Calculated properties

Formula	Case	Functional	Result
gaseous PbEt2	-	PBE0-D3(BJ)	dipole moment 0.19 D; HOMO energy -5.75 eV; theoretical HOMO-LUMO gap 3.50 eV; zero-point energy 333.3 kJ/mol; standard entropy at 298 K 391 J/(mol K); harmonic wavenumber of the strongest infrared band 3018 cm-1
gaseous AlH(OH)2	name: hydridodihydroxoaluminium	ωB97M-V without VV10//ωB97X-D3(BJ)	dipole moment 1.30 D